According to rev-vdW-DF2, the surface reaction SiClF_ads → SiCl_ads + F_ads on CoSi(100), Co/Si termination has a length of the breaking F-Si bond in the transition state of 2.09 Å, a magnitude of the imaginary frequency at the transition state in the rigid-slab approximation of 123 cm^-1, a transition-state net Bader charge of the adsorbate of -0.42 e and a ZPE(TS) − ZPE(reactant state) of -0.02 eV. At the rev-vdW-DF2 level, SiF* + H* → HF* + Si* on tetragonal WSi2 (112), Si-terminated surface shows a length of the breaking F-Si bond in the transition state of 2.11 Å, a r(F···H) of the newly forming bond in the transition structure of 1.11 Å, a magnitude of the imaginary frequency at the transition state in the rigid-slab approximation of 514 cm^-1, a transition-state net Bader charge of the adsorbate of 0.08 e and a ZPE(TS) − ZPE(reactant state) of -0.09 eV. According to rev-vdW-DF2, the surface reaction SiClF_ads → SiCl_ads + F_ads on Ti5Si3(0001), Si/Ti termination (remark: the program warned about an electronic state; the barrier may be too low, as DFT didn't follow the whole path) has a length of the breaking F-Si bond in the transition state of 2.50 Å, a magnitude of the imaginary frequency at the transition state in the rigid-slab approximation of 109 cm^-1, a transition-state net Bader charge of the adsorbate of -1.17 e and a ZPE(TS) − ZPE(reactant state) of -0.02 eV. According to rev-vdW-DF2, the formation of SiI* and an adsorbed fluorine atom from SiFI* on silicon-terminated C49-type TiSi2(021) (Miller indices for a < c < b) has a length of the breaking F-Si bond in the transition state of 2.12 Å, a magnitude of the imaginary frequency at the transition state in the rigid-slab approximation of 175 cm^-1, a transition-state net Bader charge of the adsorbate of -0.71 e and a ZPE(TS) − ZPE(reactant state) of -0.03 eV. According to rev-vdW-DF2, SiCl2F* → SiCl2* + F* on Ru/Si-terminated RuSi(110) with the CsCl structure has a length of the breaking F-Si bond in the transition state of 2.80 Å, a magnitude of the imaginary frequency at the transition state in the rigid-slab approximation of 18 cm^-1, a transition-state net Bader charge of the adsorbate of -0.60 e and a ZPE(TS) − ZPE(reactant state) of -0.02 eV. At the rev-vdW-DF2 level, bond scission in SiH3F* yielding SiH3* + F* on hexagonal MoSi2(10-11) terminated by Si atoms shows a length of the breaking F-Si bond in the transition state of 1.87 Å, a magnitude of the imaginary frequency at the transition state in the rigid-slab approximation of 280 cm^-1, a transition-state net Bader charge of the adsorbate of -0.32 e and a ZPE(TS) − ZPE(reactant state) of -0.02 eV. According to rev-vdW-DF2, the reaction SiCl2F* → SiCl2* + F* on Ni/Si-terminated NiSi(010) (axes b < a < c) has a length of the breaking F-Si bond in the transition state of 2.91 Å, a magnitude of the imaginary frequency at the transition state in the rigid-slab approximation of 14 cm^-1, a transition-state net Bader charge of the adsorbate of -0.68 e and a ZPE(TS) − ZPE(reactant state) of -0.03 eV. According to rev-vdW-DF2, the reaction SiClF2* → SiClF* + F* on Ni-terminated δ-Ni2Si(100) (axes b < a < c) has a length of the breaking F-Si bond in the transition state of 2.45 Å, a magnitude of the imaginary frequency at the transition state in the rigid-slab approximation of 100 cm^-1, a transition-state net Bader charge of the adsorbate of -0.61 e and a ZPE(TS) − ZPE(reactant state) of -0.04 eV. At the rev-vdW-DF2 level, the surface reaction SiHF_ads → SiH_ads + F_ads on single-crystal Ir(111) shows a length of the breaking F-Si bond in the transition state of 2.48 Å, a magnitude of the imaginary frequency at the transition state in the rigid-slab approximation of 166 cm^-1, a transition-state net Bader charge of the adsorbate of 0.62 e and a ZPE(TS) − ZPE(reactant state) of -0.04 eV. At the rev-vdW-DF2 level, the surface reaction SiHF2_ads → SiHF_ads + F_ads on single-crystal Mo(110) shows a length of the breaking F-Si bond in the transition state of 2.35 Å, a magnitude of the imaginary frequency at the transition state in the rigid-slab approximation of 141 cm^-1, a transition-state net Bader charge of the adsorbate of -0.92 e and a ZPE(TS) − ZPE(reactant state) of -0.04 eV. At the rev-vdW-DF2 level, the reaction SiF* + H* → HF* + Si* on Rh(211) shows a length of the breaking F-Si bond in the transition state of 2.06 Å, a r(F···H) of the newly forming bond in the transition structure of 1.04 Å, a magnitude of the imaginary frequency at the transition state in the rigid-slab approximation of 201 cm^-1, a transition-state net Bader charge of the adsorbate of 0.83 e and a ZPE(TS) − ZPE(reactant state) of -0.01 eV. According to rev-vdW-DF2, F atom transfer from adsorbed SiCl3F to the Si-terminated TaSi2(10-12) surface, leaving SiCl3* (remark: the saddle is mainly another motion than the bond's breaking) has a length of the breaking F-Si bond in the transition state of 1.74 Å, a magnitude of the imaginary frequency at the transition state in the rigid-slab approximation of 30 cm^-1, a transition-state net Bader charge of the adsorbate of -0.45 e and a ZPE(TS) − ZPE(reactant state) of -0.03 eV. According to rev-vdW-DF2, the surface reaction SiHF_ads → SiH_ads + F_ads on single-crystal W(110) has a length of the breaking F-Si bond in the transition state of 2.11 Å, a magnitude of the imaginary frequency at the transition state in the rigid-slab approximation of 181 cm^-1, a transition-state net Bader charge of the adsorbate of -0.62 e and a ZPE(TS) − ZPE(reactant state) of -0.01 eV. At the rev-vdW-DF2 level, SiH2F* ⟶ SiH2* + F* at the Si-terminated (011) facet of IrSi (lattice constants b < a < c) (remark: the saddle has no imaginary mode on a rigid slab) shows a length of the breaking F-Si bond in the transition state of 1.86 Å, a transition-state net Bader charge of the adsorbate of 0.16 e and a ZPE(TS) − ZPE(reactant state) of -0.01 eV. At the rev-vdW-DF2 level, SiCl3F_ad → SiCl3_ad + F_ad on RhSi(011) (MnP-type, Si-terminated, axes b < a < c) (remark: further bonds break past the saddle) shows a length of the breaking F-Si bond in the transition state of 1.66 Å, a magnitude of the imaginary frequency at the transition state in the rigid-slab approximation of 132 cm^-1, a transition-state net Bader charge of the adsorbate of -0.30 e and a ZPE(TS) − ZPE(reactant state) of -0.03 eV. According to rev-vdW-DF2, F atom transfer from adsorbed SiCl2F to the Si-terminated Mo5Si3(110) surface, leaving SiCl2* has a length of the breaking F-Si bond in the transition state of 2.00 Å, a magnitude of the imaginary frequency at the transition state in the rigid-slab approximation of 81 cm^-1, a transition-state net Bader charge of the adsorbate of -0.68 e and a ZPE(TS) − ZPE(reactant state) of -0.03 eV.